Calculated properties

Q: What does PET-OMat-S (machine-learned potential) give for ZrTaSn₂Te₈ in P2/m, no. 10 (remark: doubtful: it includes the strain energy of another functional's geometry)?
A: The ΔHf is -0.4 eV per atom.

Task: estimate the MACE-MPA-0 (machine-learned potential) result for Nb₃Si₂ in P4/mbm, no. 127 (+1.6% (100) biaxial strain).
Answer: mean atomic volume 16 A^3/atom

Q: What does r2SCAN give for PbLa2O4 in Fd-3m?
A: The theoretical E_gap is 3.1 eV.

Task: estimate the MS-B86bl result for TiCrAs₂ in Pmc2₁, no. 26.
Answer: electronic density of states near the Fermi level (within about 0.2 eV) 0.609 states/eV per atom, spin polarization P close to the Fermi level -4.88 % and largest atomic spin magnetic moment 2.682 μB

Task: estimate the PBEsol result for SnGeO₄ in I4̄m2, no. 119.
Answer: c33 229.3 GPa, c44 56.55 GPa, Poisson's ratio νH in the Hill approximation 0.330, vL (polycrystal) 6.526 km/s, transverse elastic wave velocity in the polycrystal 3.287 km/s and ΘD (elastic) 477.3 K

Q: What does PET-OMat-S (machine-learned potential) give for Mn₃SiTe₄ in I4̄2m, no. 121 (remark: not the ground state)?
A: The GH is 12.93 GPa, the VRH-averaged elastic modulus E is 34.14 GPa, the c11 is 47.49 GPa, the c12 is 23.84 GPa, the c13 is 23.71 GPa and the c33 is 47.06 GPa.

Q: What does HSE06 give for V3Pt5 in P4/mmm?
A: The ΔHf is -0.6 eV per atom.

Q: What does BEEF-vdW give for V₂Pt₃ in I4/mmm, no. 139?
A: The mean atomic volume is 15 A^3/atom.

Q: What does PBEsol give for PuSi₃ in P4/mmm, no. 123?
A: The density is 8.660 g cm⁻³, the mean nearest-neighbour distance is 2.802 angstrom, the cell parameter a is 4.009 angstrom, the unit-cell edge length c is 3.916 angstrom and the mean distance between the silicon site and the 12 closest atoms is 2.813 angstrom.

Q: What does r2SCAN give for Zr₂HfWN₄ in C2/m, no. 12?
A: The electronic density of states near the Fermi level (within about 0.2 eV) is 0.190 states/eV per atom.

Q: What does MACE-MPA-0 (machine-learned potential) give for Cs₂Na₂HfS₄ in C222, no. 21 (remark: without LO-TO splitting)?
A: The maximum zone-center phonon frequency (no LO-TO splitting) is 361 cm^-1.

Q: What does r2SCAN give for Fe₃Ni₅ in P4/mmm, no. 123 (P = 6 GPa)?
A: The change in cell volume is -2.735 %.

Q: What does r2SCAN give for SnSi₄Ge₄C in Cm, no. 8 (+2.25% (100) biaxial strain)?
A: The strain energy is 11.67 meV/atom and the avg. in-plane stress (+ = tension) is 4.044 GPa.

Task: estimate the AM05 result for ZrPtGe in Pnma (-1% biaxial strain in the (001) plane).
Answer: electronic density of states near the Fermi level (within about 0.4 eV) 0.287 states/eV per atom

Q: What does PBEsol give for K₂CuTlF₆ in Fm3̄m, no. 225?
A: The net magnetic moment μ is 0.0 μB per atom.

Q: What does LDA give for Ba₂Bi₂O₅ in P2₁/c, no. 14 (uniaxially strained by +1.5% along [010], zero transverse strain)?
A: The theoretical E_gap is 1.9 eV.